Simulation summary

CCHCC(ads) → CHCC(ads) + C(ads) on Ru(0001) | rev-vdW-DF2 (remark: this method missed its lab check) | reaction barrier measured from the adsorbed reactant: 1.08 eV
surface reaction cyclo[CH2CH2CHCHCH](ads) → CpH(ads) + H(ads) on Al/Ir-terminated IrAl(110) | optB88-vdW//rev-vdW-DF2 (remark: the same calculation in rev-vdW-DF2 missed its lab check) | reaction barrier measured from the adsorbed reactant: 0.65 eV